{"compound": "Sc₄AsSe₃", "space_group": "I4/mmm, no. 139", "method": "r2SCAN meta-GGA", "intrinsic London penetration depth [nm]": 50, "intrinsic coherence length ξ0 (r²SCAN, SOC-corrected where applicable) [nm]": 2865, "λep⟨(ħω)²⟩ in r²SCAN, including any correction for spin–orbit coupling [meV²]": 149, "logarithmic average phonon frequency ω_log in r2SCAN, including any spin-orbit correction [meV]": 18.0}
{"compound": "LaScSi₃", "space_group": "Cmcm, no. 63", "method": "r2SCAN meta-GGA", "intrinsic London penetration depth [nm]": 72, "intrinsic coherence length ξ0 (r²SCAN, SOC-corrected where applicable) [nm]": 2577, "λep⟨(ħω)²⟩ in r²SCAN, including any correction for spin–orbit coupling [meV²]": 305, "logarithmic average phonon frequency ω_log in r2SCAN, including any spin-orbit correction [meV]": 23.2}
{"compound": "Sc₃AlO", "space_group": "Pm3̄m, no. 221", "method": "r2SCAN meta-GGA", "intrinsic London penetration depth [nm]": 62.8, "intrinsic coherence length ξ0 (r²SCAN, SOC-corrected where applicable) [nm]": 684, "λep⟨(ħω)²⟩ in r²SCAN, including any correction for spin–orbit coupling [meV²]": 368, "logarithmic average phonon frequency ω_log in r2SCAN, including any spin-orbit correction [meV]": 25.2}